ZrMo2SiC4 (#156), +0.5% isotropic strain within the (11-20) plane by TM => D(E) averaged from about 0.2 eV below to about 0.2 eV above EF 0.340 states/eV per atom
Na2TlAsO4 (#121) by MS1 => volume per atom 15.9 Å³ per atom